Computed values

With HSE06 on r2SCAN geometries, we obtain for an In atom (bonded to 5 O; 3.45 Å from the defect) at interstitial H (charge -1; as H on metal; nearest metals Ga at 1.5 Å, Ga at 2.5 Å, Zn at 2.8 Å, Ga at 3.3 Å and Ga at 3.4 Å) in reduced-density amorphous InGaZnO$_4$ (ρ = 5.53 g cm⁻³) (remark: such values missed their lab check, which had only other elements; a learned potential made the glass; usually not the lowest form at this charge; includes a lasting rearrangement of the glass) a quadrupole coupling C_Q of ¹¹⁵In of 238 MHz.
With r2SCAN, we obtain for an In atom (bonded to 5 O; to 6 O without the defect; 2.99 Å from the defect) at interstitial H (charge -1; as H on metal; nearest metals Zn at 1.6 Å, Zn at 1.7 Å, Zn at 2.9 Å, In at 2.9 Å and Ga at 3.0 Å) in amorphous multicomponent oxide with In, Ga and Zn cations in a mole ratio of 5:1:3 (remark: such values missed their lab check, which had only other elements; a learned potential made the glass; usually not the lowest form at this charge) a quadrupole coupling C_Q of ¹¹⁵In of 245 MHz and a field-gradient asymmetry η of 0.54.
With HSE06 on r2SCAN geometries, we obtain for an In atom (bonded to 6 O; 3.88 Å from the defect) at interstitial H (charge -1; as H on metal; nearest metals Ga at 1.6 Å, Ga at 2.2 Å, Ga at 3.2 Å, Ga at 3.3 Å and In at 3.4 Å) in amorphous multicomponent oxide with In, Ga and Zn cations in a mole ratio of 1:4:1 (remark: such values missed their lab check, which had only other elements; a learned potential made the glass; usually not the lowest form at this charge; includes a lasting rearrangement of the glass) a quadrupole coupling C_Q of ¹¹⁵In of -286 MHz.
With HSE06 on r2SCAN geometries, we obtain for an In atom (bonded to 5 O at 2.12 to 2.28 Å) in amorphous multicomponent oxide with In, Ga and Zn cations in a mole ratio of 10:1:1 (defect-free, melt-quenched sample 4) (remark: such values missed their lab check, which had only other elements; a learned potential made the glass) a quadrupole coupling C_Q of ¹¹⁵In of 98 MHz.
Calculations on an In atom (bonded to 6 O; 3.50 Å from the defect) at an O vacancy (charge +2; the missing O was bonded to 1 In, 1 Ga and 1 Zn; nearest metals In at 2.3 Å, Zn at 2.5 Å, Ga at 2.7 Å, In at 3.4 Å and In at 3.5 Å) in amorphous multicomponent oxide with In, Ga and Zn cations in a mole ratio of 1:1:4 with HSE06 on r2SCAN geometries (remark: such values missed their lab check, which had only other elements; a learned potential made the glass) yield a quadrupole coupling C_Q of ¹¹⁵In of 112 MHz.
With r2SCAN, we obtain for an In atom (with a share of the trapped electrons; neighbours O at 2.07, 2.11, 2.26 and 2.33 Å; nearest metal In at 3.05 Å; 2.78 Å from the defect) at interstitial H (charge -1; as a hydroxyl; nearest metals Zn at 2.4 Å, Zn at 2.5 Å, In at 2.6 Å, In at 2.6 Å and In at 2.8 Å) in amorphous In-Zn oxide (In:Zn = 1:2) (remark: such values missed their lab check, which had only other elements; a learned potential made the glass; it may ionize in a larger cell; metals trap two of the electrons, and in HSE06 such forms are almost never as stable as charge +1; includes a lasting rearrangement of the glass; the sign means little, as η is near 1) a quadrupole coupling C_Q of ¹¹⁵In of -224 MHz and a field-gradient asymmetry η of 0.95.
With HSE06 on r2SCAN geometries, we obtain for an In atom (bonded to 6 O at 2.11 to 2.31 Å) in amorphous multicomponent oxide with In, Ga and Zn cations in a mole ratio of 4:2:3 (defect-free, melt-quenched sample 3) (remark: such values missed their lab check, which had only other elements; a learned potential made the glass) a quadrupole coupling C_Q of ¹¹⁵In of 164 MHz.
Calculations on an In atom (bonded to 5 O; 2.72 Å from the defect) at interstitial H (charge -1; as H on metal; nearest metals In at 1.9 Å, In at 2.0 Å, In at 2.7 Å, In at 2.9 Å and In at 3.4 Å) in indium zinc oxide (amorphous, 5 In per 1 Zn) with HSE06 on r2SCAN geometries (remark: such values missed their lab check, which had only other elements; a learned potential made the glass; usually not the lowest form at this charge; includes a lasting rearrangement of the glass) yield a quadrupole coupling C_Q of ¹¹⁵In of -258 MHz.
Calculations on an In atom (bonded to 5 O; 3.60 Å from the defect) at interstitial H (charge +1; as a hydroxyl; nearest metals Zn at 2.4 Å, In at 2.8 Å, Zn at 2.8 Å, Zn at 2.8 Å and In at 2.9 Å) in amorphous In-Zn oxide (In:Zn = 1:5) with HSE06 on r2SCAN geometries (remark: such values missed their lab check, which had only other elements; a learned potential made the glass; includes a lasting rearrangement of the glass) yield a quadrupole coupling C_Q of ¹¹⁵In of -184 MHz.
Calculations on an In atom (bonded to 6 O; 3.95 Å from the defect) at an O vacancy (charge 0; the missing O was bonded to 2 In and 2 Zn; nearest metals Zn at 1.6 Å, Zn at 1.8 Å, In at 1.9 Å, In at 2.8 Å and Zn at 2.9 Å) in indium zinc oxide (amorphous, 1 In per 3 Zn) with HSE06 on r2SCAN geometries (remark: such values missed their lab check, which had only other elements; a learned potential made the glass; the sign means little, as η is near 1) yield a quadrupole coupling C_Q of ¹¹⁵In of 171 MHz.
Calculations on an In atom (with a share of the trapped electrons; neighbours O at 2.19, 2.21, 2.22 and 2.33 Å; nearest metal In at 3.25 Å; 2.2 Å from the defect) at an O vacancy (charge 0; the missing O was bonded to 2 In and 1 Ga; nearest metals In at 2.2 Å, In at 2.3 Å, Ga at 2.9 Å, In at 3.0 Å and Zn at 3.4 Å) in amorphous In-Ga-Zn oxide (In:Ga:Zn = 2:3:1) with r2SCAN (remark: such values missed their lab check, which had only other elements; a learned potential made the glass; it may ionize in a larger cell) yield a quadrupole coupling C_Q of ¹¹⁵In of 98 MHz and a field-gradient asymmetry η of 0.41.
With r2SCAN, we obtain for an In atom (bonded to 5 O at 2.10 to 2.15 Å) in amorphous multicomponent oxide with In, Ga and Zn cations in a mole ratio of 2:1:2 (defect-free, melt-quenched sample 3) (remark: such values missed their lab check, which had only other elements; a learned potential made the glass) a quadrupole coupling C_Q of ¹¹⁵In of 205 MHz and a field-gradient asymmetry η of 0.21.
With LAK on r2SCAN geometries, we obtain for an In atom (bonded to 6 O; 2.70 Å from the defect) at interstitial H (charge +1; as a hydroxyl; nearest metals In at 2.7 Å, In at 2.7 Å, In at 2.8 Å, In at 3.2 Å and Ga at 3.4 Å) in amorphous multicomponent oxide with In, Ga and Zn cations in a mole ratio of 2:1:1 (remark: such values missed their lab check, which had only other elements; a learned potential made the glass) a quadrupole coupling C_Q of ¹¹⁵In of 140 MHz.
With r2SCAN with semicore states, we obtain for an In atom (bonded to 5 O at 2.03 to 2.22 Å) in amorphous In-Ga-Zn oxide (In:Ga:Zn = 4:1:1) (defect-free, quenched sample 3) (remark: such values missed their lab check, which had only other elements; a learned potential made the glass) a quadrupole coupling C_Q of ¹¹⁵In of 154 MHz.
With HSE06 on r2SCAN geometries, we obtain for an In atom (bonded to 5 O; to 6 O without the defect; 2.49 Å from the defect) at an O vacancy (charge +2; the missing O was bonded to 3 In and 1 Ga; nearest metals In at 2.2 Å, Ga at 2.3 Å, In at 2.5 Å, In at 2.6 Å and Ga at 3.8 Å) in amorphous In-Ga oxide (In:Ga = 1:1) (remark: such values missed their lab check, which had only other elements; a learned potential made the glass) a quadrupole coupling C_Q of ¹¹⁵In of 348 MHz.
With r2SCAN, we obtain for an In atom (bonded to 5 O; 3.71 Å from the defect) at an O vacancy holding one H (charge -1; as H on metal; the missing O was bonded to 2 In and 1 Zn; nearest metals Ga at 1.1 Å, Zn at 1.8 Å, Zn at 2.0 Å, In at 3.3 Å and Zn at 3.4 Å) in amorphous In-Ga-Zn oxide (In:Ga:Zn = 3:1:1) (remark: such values missed their lab check, which had only other elements; a learned potential made the glass; it may ionize in a larger cell; metals trap two of the electrons, and in HSE06 such forms are almost never as stable as charge +1) a quadrupole coupling C_Q of ¹¹⁵In of -338 MHz and a field-gradient asymmetry η of 0.25.
Calculations on an In atom (bonded to 4 O; to 5 O without the defect; 2.75 Å from the defect) at an O vacancy holding two H (charge +2; as one H on metal and a hydroxyl; the missing O was bonded to 4 In; nearest metals In at 2.0 Å, In at 2.1 Å, In at 2.7 Å, In at 2.8 Å and In at 3.8 Å) in amorphous In2O3 with LAK on r2SCAN geometries (remark: such values missed their lab check, which had only other elements; a learned potential made the glass) yield a quadrupole coupling C_Q of ¹¹⁵In of 253 MHz.
With r2SCAN, we obtain for an In atom (bonded to 5 O; 3.88 Å from the defect) at an O vacancy holding one H (charge +1; as H on metal; the missing O was bonded to 1 In, 1 Ga and 1 Zn; nearest metals Ga at 1.7 Å, Zn at 1.9 Å, In at 2.9 Å, Zn at 3.5 Å and Ga at 3.5 Å) in amorphous multicomponent oxide with In, Ga and Zn cations in a mole ratio of 1:2:1 (remark: such values missed their lab check, which had only other elements; a learned potential made the glass; includes a lasting rearrangement of the glass) a quadrupole coupling C_Q of ¹¹⁵In of 226 MHz and a field-gradient asymmetry η of 0.70.
Calculations on an In atom (bonded to 5 O; to 6 O without the defect; 2.54 Å from the defect) at interstitial H (charge +1; as a hydroxyl; nearest metals Zn at 2.5 Å, In at 2.5 Å, Zn at 2.7 Å, In at 2.8 Å and Ga at 3.5 Å) in amorphous multicomponent oxide with In, Ga and Zn cations in a mole ratio of 3:1:2 with LAK on r2SCAN geometries (remark: such values missed their lab check, which had only other elements; a learned potential made the glass; includes a lasting rearrangement of the glass) yield a quadrupole coupling C_Q of ¹¹⁵In of -77 MHz.
With LAK on r2SCAN geometries, we obtain for an In atom (bonded to 6 O at 2.08 to 2.37 Å) (the lower in coupling of 2 such) in indium gallium oxide (amorphous, 3 In per 1 Ga) (defect-free, melt-quenched sample 3) (remark: such values missed their lab check, which had only other elements; a learned potential made the glass; the sign means little, as η is near 1) a quadrupole coupling C_Q of ¹¹⁵In of 145 MHz.
Calculations on an In atom (bonded to 5 O at 2.05 to 2.32 Å) in amorphous multicomponent oxide with In, Ga and Zn cations in a mole ratio of 2:2:1 (defect-free, melt-quenched sample 4) with r2SCAN with semicore states (remark: such values missed their lab check, which had only other elements; a learned potential made the glass) yield a quadrupole coupling C_Q of ¹¹⁵In of -308 MHz.
With LAK on r2SCAN geometries, we obtain for an In atom (bonded to 5 O and 1 H; to 5 O without the defect; 2.18 Å from the defect) at interstitial H (charge -1; as H on metal; nearest metals In at 1.9 Å, In at 2.0 Å, In at 2.2 Å, Zn at 2.9 Å and In at 3.5 Å) in amorphous multicomponent oxide with In, Ga and Zn cations in a mole ratio of 5:1:6 (remark: such values missed their lab check, which had only other elements; a learned potential made the glass; usually not the lowest form at this charge; includes a lasting rearrangement of the glass) a quadrupole coupling C_Q of ¹¹⁵In of -263 MHz.
Calculations on an In atom (bonded to 6 O; to 7 O without the defect; 2.64 Å from the defect) at an O vacancy (charge 0; the missing O was bonded to 4 In; nearest metals In at 1.9 Å, In at 2.1 Å, In at 2.2 Å, In at 2.6 Å and In at 3.6 Å) in amorphous In-Ga oxide (In:Ga = 2:1) with r2SCAN (remark: such values missed their lab check, which had only other elements; a learned potential made the glass; it may ionize in a larger cell) yield a quadrupole coupling C_Q of ¹¹⁵In of -229 MHz and a field-gradient asymmetry η of 0.80.
Calculations on an In atom (bonded to 5 O; to 6 O without the defect; 2.46 Å from the defect) at an O vacancy (charge +2; the missing O was bonded to 2 In and 2 Ga; nearest metals In at 2.1 Å, Ga at 2.4 Å, Ga at 2.5 Å, In at 2.5 Å and Ga at 3.6 Å) in indium gallium oxide (amorphous, 1 In per 2 Ga) with HSE06 on r2SCAN geometries (remark: such values missed their lab check, which had only other elements; a learned potential made the glass; the sign means little, as η is near 1) yield a quadrupole coupling C_Q of ¹¹⁵In of 255 MHz.
Calculations on an In atom (bonded to 5 O; 3.95 Å from the defect) at interstitial H (charge -1; as H on metal; nearest metals Zn at 1.7 Å, Zn at 1.7 Å, Zn at 2.7 Å, In at 2.9 Å and Zn at 3.0 Å) in amorphous multicomponent oxide with In, Ga and Zn cations in a mole ratio of 1:1:2 with r2SCAN (remark: such values missed their lab check, which had only other elements; a learned potential made the glass; usually not the lowest form at this charge; the sign means little, as η is near 1) yield a quadrupole coupling C_Q of ¹¹⁵In of -209 MHz and a field-gradient asymmetry η of 0.98.
Calculations on an In atom (bonded to 5 O; 3.66 Å from the defect) at an O vacancy holding one H (charge -1; as H on metal; the missing O was bonded to 3 In and 1 Ga; nearest metals Ga at 1.6 Å, In at 1.7 Å, In at 2.3 Å, In at 2.5 Å and Ga at 3.7 Å) in amorphous In-Ga-Zn oxide (In:Ga:Zn = 3:2:1) with r2SCAN (remark: such values missed their lab check, which had only other elements; a learned potential made the glass; it may ionize in a larger cell; metals trap two of the electrons, and in HSE06 such forms are almost never as stable as charge +1) yield a quadrupole coupling C_Q of ¹¹⁵In of 229 MHz and a field-gradient asymmetry η of 0.32.